DFT results

cuprostibite (dicopper antimonide), (111) top surface, current along [1-10], single crystal with fully diffuse surfaces
functional: r²SCAN + a Boltzmann size-effect model
remark: not checked against measurements; its bulk resistivity comes from a calculation that missed its lab check
thin-film resistivity at 295 K and 5 nm thickness: 18.3 μΩ·cm
thin-film resistivity at 295 K and 10 nm thickness: 13.5 μΩ·cm
thin-film resistivity at 295 K and 20 nm thickness: 11.0 μΩ·cm